First-principles data

formula	space group	case	method	remark	result
Ba3W2O9	R-3c	neutral W vacancy, W-rich	r2SCAN	-	formation energy 12.7 eV
In₁.₅Fe₀.₅O₃	R3̄c	chemically disordered alloy	r2SCAN+U	-	mixing energy 31.2 meV/atom; interaction parameter 0.415 eV per shared site; density 6.81 g/cm³; volume above Vegard's law 0.4 %
intermetallic Ta₁₁Ru	Immm	(100) slab, top layer Ta₁₁Ru, then Ta₁₁Ru	r2SCAN	-	surface energy 2.6 J/m²
inverse spinel magnesium orthostannate	Imma	vanadium replacing Sn	HSE06	-	transition level above valence band (+1/0) 1.34 eV; transition level below conduction band (+1/0) 3.14 eV; transition level above valence band (0/-1) 3.50 eV; transition level below conduction band (0/-1) 0.97 eV
pentavanadium trisilicide	I4/mcm	Cu in dilute solid solution	r2SCAN	it replaces Si	heat of solution at saturation 0.49 eV; change of volume 0.5 Å³ per solute atom
Rb₂Ag₄S₃ (rubidium silver sulfide)	C2/m	Cl replacing S, site 4i at 0.36 0 0.46, in the growth that favours it most	r2SCAN with HSE06 band edges	-	formation energy with Fermi level in mid gap 1.06 eV
Mn2Nb2O7	C2/m	(021) surface, ending in O over O, from the bulk band edges	HSE06	-	electron affinity 4.1 eV
ScCrS₃ (scandium chromium sulfide)	R3̄	(0001) slab, top layer Sc, then 3 S	r2SCAN	-	moment within spheres of topmost atoms (Cr) 2.70 μB
L21 Cu₂ZrIn	-	(100) slab, top layer a half-occupied layer of Cu, then ZrIn	r2SCAN	-	work function 4.3 eV
Ba₄La₃F₁₇ (barium lanthanum fluoride)	P1	Ba vacancy, site 1a at 0.04 0.63 0.79, in the growth that favours it most	r2SCAN with HSE06 band edges	further charges may be stable	formation energy with Fermi level at valence band top (charge -1) 2.80 eV; formation energy with Fermi level at valence band top (charge -2) 5.41 eV
Ag₂Al₂TeSe₃	C2	(110) slab, top layer Ag, then Se, from the bulk band edges	r2SCAN+rVV10	-	electron affinity 4.1 eV
Ag₄HgGe₂S₇	Cc	Al replacing Ge, site 4a at 0.35 0.33 0.78, in the growth that favours it most	r2SCAN with HSE06 band edges	-	formation energy with Fermi level at valence band top (charge +1) 1.01 eV; formation energy with Fermi level at valence band top (charge 0) 1.02 eV; formation energy with Fermi level at valence band top (charge -1) 1.11 eV
Zr₅Si₃N	P6₃/mcm	(0001) slab, top layer a half-occupied layer of Zr₂N, then Zr₃Si₃	r2SCAN	-	tensile surface stress averaged over directions 0.8 N/m
β-gallium oxide	-	defect pair of a Ga vacancy and In replacing Ga	PBE0	In_Ga–v_Ga can rearrange into a lower defect; v_Ga can rearrange into a lower defect	binding energy (positive if they attract) (In_Ga(0) + v_Ga(0) → In_Ga–v_Ga(0)) 0.00 eV; binding energy (positive if they attract) (In_Ga(0) + v_Ga(-1) → In_Ga–v_Ga(-1)) 0.20 eV
tantalum arsenide	I4₁md	Mn in dilute solid solution	r2SCAN	it replaces Ta; with a chemical potential of -0.93 eV for the replaced atom	heat of solution from its element 0.67 eV
Hg₂CdS₃ (mercury cadmium sulfide)	Cc	(010) slab, top layer Hg₂S₂, then HgCdS₂ and, on the other side, top layer HgCdS₂, then HgCdS₂	r2SCAN+rVV10	-	mean surface energy 0.42 J/m²; mean tensile surface stress averaged over directions 0.2 N/m
niobium tetratelluride	P4/mcc	(100) slab, top layer Te, then Te and Nb	r2SCAN+rVV10	-	outer atoms move out from slab middle (Te) -0.05 Å
GaAs₀.₁₀₇P₀.₈₉₃	P6₃mc	chemically disordered alloy	r2SCAN	-	volume 20 Å³ per atom
BaZn3(BO3)2F2	P-3	(10-10) surface, ending in half a plane of BaZn over O	r2SCAN	-	outer atoms move out from slab middle (Ba) -0.26 Å; outer atoms move out from slab middle (Zn) -0.54 Å
Sr₆YSc(BO₃)₆	R3̄	-	r2SCAN	-	formation energy -3.2 eV per atom
MoSeS	P-3m1	Mo vacancy, in the growth that favours it most	r2SCAN+rVV10 with HSE06 band edges	further charges may be stable	formation energy with Fermi level at valence band top (charge +1) 4.01 eV; formation energy with Fermi level at valence band top (charge 0) 4.05 eV; formation energy with Fermi level at valence band top (charge -1) 4.42 eV; formation energy with Fermi level at valence band top (charge -2) 5.24 eV; formation energy with Fermi level at valence band top (charge -3) 6.40 eV
yttrium carbodiimide	R3̄c	N vacancy, in equilibrium with the phases into which the crystal would decompose	r2SCAN with HSE06 band edges	-	formation energy with Fermi level at valence band top (charge +1) -0.81 eV; formation energy with Fermi level at valence band top (charge 0) 2.98 eV; formation energy with Fermi level at valence band top (charge -1) 7.24 eV; formation energy with Fermi level at valence band top (charge -2) 12.13 eV; formation energy with Fermi level at valence band top (charge -3) 17.20 eV
LuNbO4	P2/c	Lu vacancy	HSE06	-	transition level above valence band (+2/+1) 0.90 eV; transition level below conduction band (+2/+1) 4.08 eV; transition level above valence band (+1/0) 1.11 eV; transition level below conduction band (+1/0) 3.86 eV; transition level above valence band (0/-1) 1.47 eV; transition level below conduction band (0/-1) 3.50 eV
Ga₇Te₁₀ (gallium telluride)	R32	(011̄2) slab, top layer Ga, then Ga and Te	r2SCAN+rVV10	-	tensile surface stress averaged over directions 0.2 N/m